crystal, symmetry, case, theory, remark, result
MnMg2CaSe4, Fmmm, -, SCAN+rVV10, -, largest spin moment on one atom 4.402 μB
ScBiFe2O6, Amm2, -, r2SCAN, not the ground state, largest spin moment on one atom 3.834 μB
SnMnCs2Te4(001) surface, Fddd, slab thickness = 6.3 Å, HISS, -, largest spin moment on one atom 4.597 μB
CrAlF6, R-3, -, LMBJ, -, largest spin moment on one atom 2.740 μB
thortveitite-type Mn2As2O7(110) surface, -, slab thickness = 15.7 Å, HLE17, not the ground state, largest spin moment on one atom 4.682 μB
TaCrP, P31m, -, HSE06, "doubtful: the run may have ended in a false, metastable or unconverged electronic or spin state", largest spin moment on one atom 0.044 μB
V2Al2O7(001) surface, C2/c, slab thickness = 14.5 Å, HSE06, -, largest spin moment on one atom 0.865 μB
Hg3STe2, I-4m2, "As_S center, substitution level 1/5", HSE06, -, largest spin moment on one atom 0.223 μB
dittmarite-type KH2NiPO5(100) surface, -, slab thickness = 5.5 Å, PBEsol, -, largest spin moment on one atom 1.502 μB
CoRhRu, P3m1, "Mn_Rh center, substitution level 1/9", HSE06, -, largest spin moment on one atom 3.926 μB
Pu4SeS3, Pm-3m, -, HSE06, -, largest spin moment on one atom 5.065 μB
3R-CuLaO2, -, "Mo_Cu center, substitution level 1/8", r²SCAN+rVV10, "doubtful: differences from other cells or methods may come from unequal k-meshes, smearings or other settings", largest spin moment on one atom 2.439 μB
VH4O2ICl, Cm, -, PBEsol+SOC, not the ground state, "largest spin moment on one atom 2.601 μB; largest orbital moment on one atom, in size 0.008 μB"
FeSb2O6(100) surface, P4_2/mnm, slab thickness = 4.7 Å, HSE06, doubtful: the result may have an error that comes from the set-up or the analysis, largest spin moment on one atom 3.896 μB
SmKF4, Pnma, -, r2SCAN, -, largest spin moment on one atom 4.803 μB
NiYb2BaO5, Immm, -, HSE06, -, largest spin moment on one atom 1.629 μB